Simulation summary

AlHfN2F in P-6m2, (11-20) surface, 11.6 Å film by optB88-vdW (remark: doubtful: it includes the strain energy of another functional's geometry) => surface energy 1.41 J/m²
Zn2Cd2Se2TeS in P3m1, neutral zinc vacancy (VZn) (next to 3 S and 1 Se), relative to the pure elements, supercell of 32 atoms by DFT-PBEsol => defect formation energy 2.93 eV